hybrid DFT (HSE06) gives the (11-20) surface of SrIrCoO6 in P312 (10.1 Å film) (remark: doubtful: the run may have ended in a false, metastable or unconverged electronic or spin state) a magnetic moment per atom of 0.22 μ_B/atom.
SCAN+rVV10 gives a two-dimensional crystal of MgV$_{2}$Cl$_{6}$ in C2/m (layer count 1) (remark: not the ground state) a magnetic moment per atom of 0.67 μ_B/atom.
DFT (r2SCAN) predicts that the (11$\bar{2}$0) face of ilmenite nickel titanium oxide in R$\bar{3}$ (7.5 Å thick film) (remark: not the ground state) has a magnetic moment per atom of 0.40 μ_B/atom.
DFT-PBEsol gives the (001) surface of LiMnF4 in P21/c (13.1 Å film) a magnetic moment per atom of 0.67 μ_B/atom.
DFT-PBEsol predicts that the (100) face of Rh$_{4}$Ni$_{3}$Ge in I4/mmm (9.5 Å thick film) has a magnetic moment per atom of 0.25 μ_B/atom.
hybrid DFT (HSE06) gives the (100) face of Fe$_{2}$Pd$_{8}$Al in C2/m (13.2 Å thick film) a magnetic moment per atom of 0.76 μ_B/atom.
optB88-vdW gives MnPt$_{2}$Zn$_{8}$ in Immm (remark: not the ground state) a magnetic moment per atom of 0.26 μ_B/atom.
DFT (r2SCAN) predicts that Ti$_{5}$Zn$_{4}$Al in P4/mmm (remark: doubtful) has a magnetic moment per atom of 0.43 μ_B/atom.
DFT-PBEsol predicts that HfZrCoSi$_{2}$ in I$\bar{4}$m2 has a magnetic moment per atom of 0.20 μ_B/atom.
hybrid DFT (HSE06) gives the (001) surface of InCrO3 in Pnma (7.7 Å film) (remark: not the ground state) a magnetic moment per atom of 0.60 μ_B/atom.
DFT-PBEsol gives the (11-20) surface of PdNi in P3m1 (7.9 Å film) a magnetic moment per atom of 0.53 μ_B/atom.
DFT (r2SCAN) predicts that the (010) face of Rb$_{4}$IrO$_{4}$ in C2/m (6.5 Å thick film) (remark: doubtful: two programs disagree under PBEsol) has a magnetic moment per atom of 0.33 μ_B/atom.